crystal  symmetry  system  method  remark  formation energy [eV]
ordered AlAs₀.₈Sb₀.₂  #44  neutral antimony-on-aluminum antisite (Sb_{Al}) (next to 4 As), 30-atom cell, chemical potentials of the pure elements  GGA-PBEsol  doubtful: it includes the strain energy of another functional's geometry  2.53
MgY₂HfO₆  #146  neutral magnesium-on-hafnium antisite (Mg_{Hf}), 40-atom cell, chemical potentials of the pure elements  MACE-MPA-0 (machine-learned potential)  -  6.46
NaCd₂GaO₄  #121  neutral vacancy on the sodium sublattice (V_{Na}), 40-atom cell, chemical potentials of the pure elements  r²SCAN  -  4.56
Pt₆NiZn₂  #69  neutral vacancy on the platinum sublattice (V_{Pt}) (next to 1 Ni, 8 Pt and 3 Zn), 27-atom cell, chemical potentials of the pure elements  r2SCAN+SOC  doubtful: it includes the strain energy of another functional's geometry  1.32
NaAg₂PS₄  #121  neutral vacancy on the silver sublattice (V_{Ag}), 32-atom cell, chemical potentials of the pure elements  r²SCAN  -  0.76
RbScTl₂I₆  #146  neutral scandium-on-thallium antisite (Sc_{Tl}) (site 2 of 2), 30-atom cell, chemical potentials of the pure elements  r²SCAN  -  0.15
RbKAgP  #11  neutral lithium in an interstitial position (Liᵢ), 32-atom cell, chemical potentials of the pure elements  PET-OMat-S (machine-learned potential)  -  0.82
Ti₃Ir₂NiInAl₂  #38  neutral nickel-on-iridium antisite (Ni_{Ir}), 27-atom cell, chemical potentials of the pure elements  r²SCAN  -  1.39
TiTa₃Nb₂C₃  #156  neutral vacancy on the carbon sublattice (V_{C}) (site 3 of 3), 36-atom cell, chemical potentials of the pure elements  MACE-MPA-0 (machine-learned potential)  -  2.52
Sr₂YRh₄Sb₃  #115  neutral vacancy on the strontium sublattice (V_{Sr}), 30-atom cell, chemical potentials of the pure elements  MS-PBEl  doubtful: it includes the strain energy of another functional's geometry  3.01
SrMg₂Au₄Al  #166  neutral aluminum-on-gold antisite (Al_{Au}) (13-fold site), 32-atom cell, chemical potentials of the pure elements  HSE  doubtful: it includes the strain energy of another functional's geometry  0.90
Sc₂Te₃  #71  neutral fluorine in an interstitial position (Fᵢ), 45-atom cell, Te-rich growth conditions  HSE  doubtful: it includes the strain energy of another functional's geometry  -2.19